Simulation summary

Q: What does r2SCAN+D4 give for (S2Cl)(AsF6) in P1?
A: The ρ is 2.75 g cm⁻³.

Task: estimate the r2SCAN+U+V (U and V by linear response) result for CsMnCl4 in R-3 (element: Mn).
Answer: band gap calculated with r²SCAN+U+V 0.82 eV

As measured, Mn2TeO6 (trirutile, P42/mnm) has a density of 5.69 g/cm³ (powder, 293 K, pycnometry).
Task: estimate the r2SCAN+U result for Mn2TeO6 in P2.
Answer: ρ 5.20 g cm⁻³ and energy above the lowest-energy combination of other phases 101 meV atom⁻¹

Experiment gives Sr2TiO4 (I4/mmm) a density of 4.7 g/cm³.
Q: What does r²SCAN give for K2NiF4-type strontium orthotitanate?
A: The ρ is 5.01 g cm⁻³ and the energy above the lowest-energy combination of other phases is -11 meV atom⁻¹.